[r²SCAN] monoclinic Co7Ge (C2/m, No. 12): density ρ = 8.95 g/cm³, ΔE vs. competing phases = 34 meV per atom, cohesion energy = 4.61 eV per atom, electronic DOS g(E_F) = 0.87 per eV per atom
[r2SCAN+rVV10] NaBiSn2Te4 (P4/mmm): density ρ = 6.51 g/cm³, ΔE vs. competing phases = 41 meV per atom, cohesion energy = 3.00 eV per atom, electronic DOS g(E_F) = 0.07 per eV per atom
[r²SCAN] orthorhombic SrCuIn5 (Cmmm, No. 65): density ρ = 6.72 g/cm³, ΔE vs. competing phases = 3 meV per atom, cohesion energy = 2.84 eV per atom, electronic DOS g(E_F) = 0.26 per eV per atom
[r²SCAN] trigonal ZrOs8B (P-31m, No. 162): density ρ = 19.26 g/cm³, ΔE vs. competing phases = 280 meV per atom, cohesion energy = 7.56 eV per atom, electronic DOS g(E_F) = 0.81 per eV per atom
[r²SCAN] monoclinic VRu2B (P2_1/m, No. 11): density ρ = 9.72 g/cm³, ΔE vs. competing phases = 44 meV per atom, cohesion energy = 6.28 eV per atom, electronic DOS g(E_F) = 0.54 per eV per atom
[r2SCAN+rVV10] orthorhombic Ni2ZrCN4 (Pmm2, No. 25): density ρ = 3.75 g/cm³, ΔE vs. competing phases = 180 meV per atom, cohesion energy = 5.75 eV per atom, electronic DOS g(E_F) = 0.33 per eV per atom
[GGA-PBEsol] rhombohedral MnRu3Si4 (R3, No. 146): density ρ = 7.83 g/cm³, ΔE vs. competing phases = 29 meV per atom, electronic DOS g(E_F) = 0.60 per eV per atom
[r²SCAN] rhombohedral KBa3Ir2NbO12 (R3m, No. 160): density ρ = 7.16 g/cm³, ΔE vs. competing phases = 3 meV per atom, cohesion energy = 5.39 eV per atom
[r²SCAN] orthorhombic Ti2MoCr (Pmma, No. 51): density ρ = 6.44 g/cm³, ΔE vs. competing phases = 48 meV per atom, cohesion energy = 4.64 eV per atom, electronic DOS g(E_F) = 0.89 per eV per atom
[r²SCAN] Hf4NiB (C2/m): density ρ = 12.62 g/cm³, ΔE vs. competing phases = 24 meV per atom, cohesion energy = 6.46 eV per atom, electronic DOS g(E_F) = 0.63 per eV per atom
[r2SCAN+rVV10] monoclinic FeSc2Te4 (P2/m, No. 10): density ρ = 5.64 g/cm³, cohesion energy = 4.33 eV per atom
[r²SCAN] corundum-type gallium oxide: density ρ = 6.46 g/cm³, ΔE vs. competing phases = 18 meV per atom, cohesion energy = 4.91 eV per atom; vs lab value: density = 6.44 g/cm³ (corundum, calculated from unit cell); Ga2O3 (C2/m): cohesive energy = 4.94 eV per atom (heats of formation)